Simulation summary

DFT (r2SCAN) predicts that TiSnS$_3$Se (Cm, no. 8) (remark: doubtful: it includes the strain energy of another functional's geometry) has a formation energy per atom of -0.91 eV per atom. DFT (r2SCAN) gives WCdAl$_2$ (I4/mmm, no. 139) a volume per atom of 16.2 Å³ per atom. DFT-PBEsol predicts that AuCu7 (Fm-3m) has a formation energy per atom of 0.00 eV per atom. DFT (r2SCAN) gives SrRuTeO$_6$ (P312, no. 149) (-0.8% uniaxial strain along [0001]) a volume per atom of 14.1 Å³ per atom. DFT (r2SCAN) predicts that Lu2BiSbO8 (C2) has a m$_e$* of 0.39 m_0. HSE06+BSE gives titanium dioxide (C2/m, no. 12) an E$_b$ (lowest direct exciton) of 0.518 eV, a lowest optically allowed excitonic transition energy of 3.720 eV and an index of refraction at 589 nm (excitons included) of 2.496. In the lab, TiO2 (phase not stated) shows a refractive index of 2.71 (polymorph). In the lab, TiO2 (rutile, P42/mnm) shows an exciton binding energy of 4 meV (1.6 K, approximate, 1s exciton peak below main edge, wavelength-modulated optical absorption). r2SCAN+SOC predicts that SrCu$_2$Si (P6$_3$/mmc, no. 194) has a formation energy per atom of -0.32 eV per atom. DFT-PBEsol gives YAuGa (P6$_3$/mmc, no. 194) a bulk modulus B of 99 GPa.